{"compound": "tetragonal silver hexafluorotantalate", "space_group": "P42/mcm", "method": "BLYP", "remark": "doubtful: it includes the strain energy of another functional's geometry", "formation energy [eV atom⁻¹]": -2.8}
{"compound": "trigonal Ag2BiGaO4", "space_group": "P-3m1", "method": "DFT-r2SCAN", "formation energy [eV atom⁻¹]": -0.9}
{"compound": "RhGaBr6", "space_group": "C2", "method": "r2SCAN+D3(BJ)", "formation energy [eV atom⁻¹]": -0.9}
{"compound": "tetragonal ordered HgS0.25Se0.25Te0.5", "space_group": "I-42m", "method": "DFT-PBEsol", "formation energy [eV atom⁻¹]": -0.2}
{"compound": "orthorhombic PtSnSb", "space_group": "Pmn21", "method": "DFT-HSE06", "remark": "doubtful: it includes the strain energy of another functional's geometry", "formation energy [eV atom⁻¹]": -0.6}
{"compound": "tetragonal ordered AuIn0.5Ga0.5S2", "space_group": "I-4", "method": "SCAN", "remark": "doubtful: it includes the strain energy of another functional's geometry", "formation energy [eV atom⁻¹]": -0.4}
{"compound": "tetragonal RbLiMgS2", "space_group": "I-4m2", "method": "DFT (LDA)", "remark": "doubtful: it includes the strain energy of another functional's geometry", "formation energy [eV atom⁻¹]": -1.5}
{"compound": "Ba3Sn2O7", "space_group": "Cmmm", "method": "MACE-MPA-0 (machine-learned potential)", "formation energy [eV atom⁻¹]": -2.3}